Simulation summary

PET-OMat-S (machine-learned potential) predicts that NbWIrCu (#25) has a bulk modulus K of 234 GPa.
DD-r2SCANH gives SnSiO4 (#65) ((001) in-plane biaxial strain of -4.5%, no out-of-plane cell relaxation) a calculated E_g (direct) of 6.936 eV.
PBEsol+SOC gives Y3FeZn2 (P4/mmm) a calculated band-gap energy of 0.00 eV.
GGA-PBEsol predicts that Tl2SnMg2Te4 (#12) has an average volume per atom of 31.9 Å³/atom.
GGA-PBEsol predicts that Ca4MgS5 (#71) has a low-frequency dielectric constant of 16.2.
r²SCAN predicts that SrBaTi2N4 (#99) has a hole conductivity effective mass (directional harmonic mean) of 0.941 mₑ.
HSE gives Ba2LaRuO6 (P-1) (at 16 GPa) (remark: not the ground state) a calculated band-gap energy of 2.08 eV.
HSE predicts that Hf4NiCu (P4/mmm) has a bulk modulus K of 126 GPa.
HISS gives Ti4PdAu (Cmmm) an average volume per atom of 16.3 Å³/atom.
GGA-PBEsol predicts that TiAl (titanium monoaluminide) (#8) has an average volume per atom of 16.0 Å³/atom.
OFR2 predicts that V3Ta2MoC6 (#99) has a mean density of states in a window of roughly ±0.4 eV centred on E_F of 0.497 states/eV per atom.
GGA-PBEsol predicts that HgMg3S2Te2 (#8) has an average volume per atom of 28.0 Å³/atom.